When the (11-20) norsethite BaMgC₂O₆ surface (space group #166) (5.1 Å thick film) is calculated with PET-MAD-S 1.6+D3(BJ) (machine-learned potential), the surface energy is 1.01 J/m2. When the (010) Cd₃SeTe₂ surface (space group #44) (20.2 Å thick film) is calculated with SevenNet-l3i5 (machine-learned potential), the surface energy is 0.19 J/m2. We ran DFT-PBE on the (010) surface of Pt2GeSi (space group P21/m) (5.5 Å film) (remark: doubtful: it includes the strain energy of another functional's geometry) and found that its surface energy is 1.29 J/m2. We ran DFT (LDA) on the (010) surface of CrB4 (space group Pnnm) (8.2 Å film) (remark: doubtful: it includes the strain energy of another functional's geometry) and found that its surface energy is 4.70 J/m2. We ran PET-OMAD-S (machine-learned potential) on the (001) Ta₂NbSi₆ surface (space group #21) (13.1 Å thick film) and found that its surface energy is 2.29 J/m2. When the (11-20) surface of Hg3Zn2SeTe4 (space group R3m) (8.8 Å film) is calculated with r2SCAN+D4 (remark: doubtful: it includes the strain energy of another functional's geometry), the surface energy is 0.20 J/m2. When the (11-20) surface of Ge5C (space group P3m1) (5.7 Å film) is calculated with DFT-PBEsol, the surface energy is 0.55 J/m2. We ran DFT-PBEsol on the (010) surface of TiPtCuAl3 (space group Amm2) (3.7 Å film) and found that its surface energy is 1.86 J/m2. We ran WC on the (100) surface of orthorhombic NiGe (space group Pnma) (7.9 Å film) and found that its surface energy is 2.09 J/m2. We ran DFT-r2SCAN on the (100) tetragonal strontium titanate surface (space group #140) (11.0 Å thick film) and found that its surface energy is 1.18 J/m2. We ran DFT (LDA) on the (11-20) hcp aluminum surface (9.9 Å thick film) and found that its surface energy is 1.13 J/m2. Experimentally, Al (phase not stated) has a mean surface energy of 1.08 J/m² (at melting point). We ran DFT-PBE on the (11-20) surface of ZnGeN2 (space group P3m1) (8.0 Å film) and found that its surface energy is 1.07 J/m2. We ran CHGNet 0.3.0 (machine-learned potential) on the (11-20) surface of RhPt (space group R-3m) (5.5 Å film) and found that its surface energy is 1.58 J/m2. We ran DFT-PBE on the (0001) trigonal tellurium surface (space group #152) (21.8 Å thick film) and found that its surface energy is 0.39 J/m2. When the (110) surface of MnFePdSi (space group F-43m) (8.2 Å film) is calculated with MACE-MPA-0 (machine-learned potential), the surface energy is 1.50 J/m2. When the (100) ordered TiSi₀.₅Ge₁.₅ surface (space group #5) (4.3 Å thick film) is calculated with PET-OMat-S (machine-learned potential), the surface energy is 1.10 J/m2.